1. trigonal Mg₅SnSe₄Te₂ (P3m1): PBEsol+D3 electron effective mass m* 0.88 m_0
2. SO2 (Aea2), at 6 GPa: r2SCAN+D3(BJ) electron effective mass m* 1.52 m_0
3. LiLaTi2O6 (R3): r2SCAN electron effective mass m* 1.25 m_0
4. monoclinic C₅FeO₅ (C2/c): SOGGA electron effective mass m* 4.91 m_0